Computed values

CsRb3P2Br10 (#25) / DFT-HSE06 / mean atomic volume: 37.9 Å3/atom
C8H20AsLiO4 (#15), at 6 GPa / r²SCAN+D3(BJ) / net magnetic moment μ: 0.06 Bohr magnetons per atom
W2Mo (#63), +2.4% biaxial strain in the (001) plane, other dimensions held / DFT-HSE06 / calculated band gap: 0.00 eV
K2TlBr3 (#71) / vdW-DF2 / K0: 18 GPa
BrI (#63), -2% biaxial strain in the (001) plane / rev-vdW-DF2 (remark: doubtful: it relaxed to a cell whose proportions differ from the given one's by over 8%) / effective mass of electrons: 0.84 m_0
ordered Hf0.625Zr0.375N (#10), -2.25% biaxial strain in the (001) plane / DFT-PBEsol / near-Fermi-level density of states (DOS, window half-width ≈ 0.4 eV): 0.276 states/eV per atom / strain energy: 18.98 meV atom⁻¹ / ⟨σ∥⟩ (tension positive): -11.76 GPa
TaNb2SiC4 (#156), P3m1 order with 20% unlike pairs / DFT-HSE06 (remark: doubtful: it includes the strain energy of another functional's geometry) / total energy minus that of the P3m1 configuration in which 40% of pairs are unlike: 0.958 meV atom⁻¹
V2Mn3CoGe2 (#160) / DFT (LDA) (remark: doubtful: the average over energy may be far from the value at the Fermi level itself, and can even change the other way) / near-Fermi-level density of states (DOS, window half-width ≈ 0.2 eV): 0.356 states/eV per atom